Calculated properties

At the r2SCAN + Boltzmann transport level, the calcium palladium germanide Ca2Pd3Ge (R-3m, No. 166) (remark: this method missed its lab check) shows a phonon-limited electron mean free path at 295 K along the a axis, calculated as ρλ divided by the phonon-limited resistivity of 15.6 nm, an electron mean free path λ along c at 295 K, from the ρλ product and the phonon-limited resistivity of 15.7 nm, a current-weighted electron MFP along a at 295 K of 17.0 nm and a current-weighted electron MFP along c at 295 K of 16.9 nm.
At the r2SCAN + Boltzmann transport level, the Au-Be compound Au2Be (I4/mmm, No. 139) (remark: this method missed its lab check) shows a phonon-limited electron mean free path at 295 K along the a axis, calculated as ρλ divided by the phonon-limited resistivity of 10.6 nm, an electron mean free path λ along c at 295 K, from the ρλ product and the phonon-limited resistivity of 10.6 nm, a current-weighted electron MFP along a at 295 K of 11.3 nm and a current-weighted electron MFP along c at 295 K of 10.8 nm.
At the PBEsol + Boltzmann transport level, the Ca-Mg-Pt compound Ca2MgPt2 (Immm, No. 71) (remark: the same calculation in r2SCAN missed its lab check) shows a phonon-limited electron mean free path at 295 K along the a axis, calculated as ρλ divided by the phonon-limited resistivity of 16.6 nm, a b-axis electron mean free path at 295 K, ρλ/ρph of 15.5 nm, an electron mean free path λ along c at 295 K, from the ρλ product and the phonon-limited resistivity of 16.6 nm, a current-weighted electron MFP along a at 295 K of 17.7 nm, a current-weighted electron mean free path along the b axis at 295 K of 16.8 nm and a current-weighted electron MFP along c at 295 K of 18.6 nm.
According to RPBE + Boltzmann transport, C40 TaSi2 (remark: the same calculation in r2SCAN missed its lab check) has a phonon-limited electron mean free path at 295 K along the a axis, calculated as ρλ divided by the phonon-limited resistivity of 4.62 nm, an electron mean free path λ along c at 295 K, from the ρλ product and the phonon-limited resistivity of 8.47 nm, a current-weighted electron MFP along a at 295 K of 5.49 nm and a current-weighted electron MFP along c at 295 K of 11.6 nm.
At the PBEsol + Boltzmann transport level, the Ni-In compound Ni2In3 (P-3m1, No. 164) (remark: the same calculation in r2SCAN missed its lab check) shows a phonon-limited electron mean free path at 295 K along the a axis, calculated as ρλ divided by the phonon-limited resistivity of 19.5 nm, an electron mean free path λ along c at 295 K, from the ρλ product and the phonon-limited resistivity of 20.2 nm, a current-weighted electron MFP along a at 295 K of 20.8 nm and a current-weighted electron MFP along c at 295 K of 21.8 nm.
According to RPBE + Boltzmann transport, Pt2Mo-type VNi2 (Immm, No. 71) (remark: the same calculation in r2SCAN missed its lab check) has a phonon-limited electron mean free path at 295 K along the a axis, calculated as ρλ divided by the phonon-limited resistivity of 4.02 nm, a b-axis electron mean free path at 295 K, ρλ/ρph of 4.49 nm, an electron mean free path λ along c at 295 K, from the ρλ product and the phonon-limited resistivity of 4.07 nm, a current-weighted electron MFP along a at 295 K of 5.29 nm, a current-weighted electron mean free path along the b axis at 295 K of 4.85 nm and a current-weighted electron MFP along c at 295 K of 4.76 nm.
At the RPBE + Boltzmann transport level, β-MoB (Cmcm) (remark: the same calculation in r2SCAN missed its lab check) shows a phonon-limited electron mean free path at 295 K along the a axis, calculated as ρλ divided by the phonon-limited resistivity of 5.18 nm, a b-axis electron mean free path at 295 K, ρλ/ρph of 5.76 nm, an electron mean free path λ along c at 295 K, from the ρλ product and the phonon-limited resistivity of 4.92 nm, a current-weighted electron MFP along a at 295 K of 5.60 nm, a current-weighted electron mean free path along the b axis at 295 K of 6.41 nm and a current-weighted electron MFP along c at 295 K of 5.83 nm.
At the r2SCAN + Boltzmann transport level, the Pd-In compound Pd3In (Pm-3m, No. 221) (remark: this method missed its lab check) shows an EMFP at 295 K (ρλ product / phonon-limited resistivity) of 10.0 nm and a current-weighted average mean free path of electrons at 295 K of 13.0 nm.
At the r2SCAN + Boltzmann transport level, Ti2InC (P63/mmc) (remark: this method missed its lab check) shows a phonon-limited electron mean free path at 295 K along the a axis, calculated as ρλ divided by the phonon-limited resistivity of 16.9 nm, an electron mean free path λ along c at 295 K, from the ρλ product and the phonon-limited resistivity of 18.4 nm, a current-weighted electron MFP along a at 295 K of 18.6 nm and a current-weighted electron MFP along c at 295 K of 18.5 nm.
According to r2SCAN + Boltzmann transport, the Ti-Cr compound TiCr2 (Fd-3m, No. 227) (remark: this method missed its lab check) has an EMFP at 295 K (ρλ product / phonon-limited resistivity) of 9.44 nm and a current-weighted average mean free path of electrons at 295 K of 11.0 nm.
According to PBEsol + Boltzmann transport, the calcium palladium phosphide CaPd2P2 (I4/mmm, No. 139) (remark: the same calculation in r2SCAN missed its lab check) has a phonon-limited electron mean free path at 295 K along the a axis, calculated as ρλ divided by the phonon-limited resistivity of 5.91 nm, an electron mean free path λ along c at 295 K, from the ρλ product and the phonon-limited resistivity of 9.10 nm, a current-weighted electron MFP along a at 295 K of 7.24 nm and a current-weighted electron MFP along c at 295 K of 9.73 nm.
At the RPBE + Boltzmann transport level, the Mg-Rh compound Mg2Rh (I4/mmm, No. 139) (remark: the same calculation in r2SCAN missed its lab check) shows a phonon-limited electron mean free path at 295 K along the a axis, calculated as ρλ divided by the phonon-limited resistivity of 20.2 nm, an electron mean free path λ along c at 295 K, from the ρλ product and the phonon-limited resistivity of 20.8 nm, a current-weighted electron MFP along a at 295 K of 21.5 nm and a current-weighted electron MFP along c at 295 K of 21.8 nm.
At the r2SCAN + Boltzmann transport level, beta-PdZn (P4/mmm, No. 123) (remark: this method missed its lab check) shows a phonon-limited electron mean free path at 295 K along the a axis, calculated as ρλ divided by the phonon-limited resistivity of 29.7 nm, an electron mean free path λ along c at 295 K, from the ρλ product and the phonon-limited resistivity of 27.7 nm, a current-weighted electron MFP along a at 295 K of 32.4 nm and a current-weighted electron MFP along c at 295 K of 30.4 nm.
At the r2SCAN + Boltzmann transport level, B2 RhAl (remark: this method missed its lab check) shows an EMFP at 295 K (ρλ product / phonon-limited resistivity) of 42.3 nm and a current-weighted average mean free path of electrons at 295 K of 60.8 nm.
According to RPBE + Boltzmann transport, the nickel silicide NiSi (Pmmn, No. 59) (a < b setting) (remark: the same calculation in r2SCAN missed its lab check) has a phonon-limited electron mean free path at 295 K along the a axis, calculated as ρλ divided by the phonon-limited resistivity of 10.8 nm, a b-axis electron mean free path at 295 K, ρλ/ρph of 12.5 nm, an electron mean free path λ along c at 295 K, from the ρλ product and the phonon-limited resistivity of 13.9 nm, a current-weighted electron MFP along a at 295 K of 12.2 nm, a current-weighted electron mean free path along the b axis at 295 K of 14.0 nm and a current-weighted electron MFP along c at 295 K of 14.9 nm.
At the r2SCAN + Boltzmann transport level, C15 Al2Sc (Fd-3m, No. 227) (remark: this method missed its lab check) shows an EMFP at 295 K (ρλ product / phonon-limited resistivity) of 8.70 nm and a current-weighted average mean free path of electrons at 295 K of 9.64 nm.
At the r2SCAN + Boltzmann transport level, full-Heusler LiRhGa2 (remark: this method missed its lab check) shows an EMFP at 295 K (ρλ product / phonon-limited resistivity) of 4.96 nm and a current-weighted average mean free path of electrons at 295 K of 5.25 nm.
At the RPBE + Boltzmann transport level, Heusler Au2ScAl (remark: the same calculation in r2SCAN missed its lab check; the phonons aren't converged; the lattice has imaginary phonons at 295 K in one or more functionals; the mean free path is too short for Boltzmann transport to be reliable) shows an EMFP at 295 K (ρλ product / phonon-limited resistivity) of 3.16 nm and a current-weighted average mean free path of electrons at 295 K of 3.51 nm.
According to RPBE + Boltzmann transport, the rhodium arsenide Rh2As (Fm-3m, No. 225) (remark: the same calculation in r2SCAN missed its lab check) has an EMFP at 295 K (ρλ product / phonon-limited resistivity) of 21.2 nm and a current-weighted average mean free path of electrons at 295 K of 21.5 nm.
According to PBEsol + Boltzmann transport, Mn5Si3-type Ti5Si3 (remark: the same calculation in r2SCAN missed its lab check) has a phonon-limited electron mean free path at 295 K along the a axis, calculated as ρλ divided by the phonon-limited resistivity of 4.43 nm, an electron mean free path λ along c at 295 K, from the ρλ product and the phonon-limited resistivity of 5.52 nm, a current-weighted electron MFP along a at 295 K of 4.66 nm and a current-weighted electron MFP along c at 295 K of 5.81 nm.
At the r2SCAN + Boltzmann transport level, HfCo2Si2 (I4/mmm) (remark: this method missed its lab check) shows a phonon-limited electron mean free path at 295 K along the a axis, calculated as ρλ divided by the phonon-limited resistivity of 9.47 nm, an electron mean free path λ along c at 295 K, from the ρλ product and the phonon-limited resistivity of 11.5 nm, a current-weighted electron MFP along a at 295 K of 10.9 nm and a current-weighted electron MFP along c at 295 K of 12.1 nm.
According to r2SCAN + SOC + Boltzmann transport, Pd2B (Pnnm) (remark: the same calculation in r2SCAN missed its lab check) has a phonon-limited electron mean free path at 295 K along the a axis, calculated as ρλ divided by the phonon-limited resistivity of 12.5 nm, a b-axis electron mean free path at 295 K, ρλ/ρph of 9.94 nm, an electron mean free path λ along c at 295 K, from the ρλ product and the phonon-limited resistivity of 9.68 nm, a current-weighted electron MFP along a at 295 K of 13.5 nm, a current-weighted electron mean free path along the b axis at 295 K of 10.9 nm and a current-weighted electron MFP along c at 295 K of 10.8 nm.
At the RPBE + Boltzmann transport level, AuCu3-type YIn3 (remark: the same calculation in r2SCAN missed its lab check) shows an EMFP at 295 K (ρλ product / phonon-limited resistivity) of 7.63 nm and a current-weighted average mean free path of electrons at 295 K of 8.54 nm.
According to PBEsol + Boltzmann transport, the Mg-In compound MgIn (P4/mmm, No. 123) (remark: the same calculation in r2SCAN missed its lab check) has a phonon-limited electron mean free path at 295 K along the a axis, calculated as ρλ divided by the phonon-limited resistivity of 15.5 nm, an electron mean free path λ along c at 295 K, from the ρλ product and the phonon-limited resistivity of 14.1 nm, a current-weighted electron MFP along a at 295 K of 16.2 nm and a current-weighted electron MFP along c at 295 K of 14.9 nm.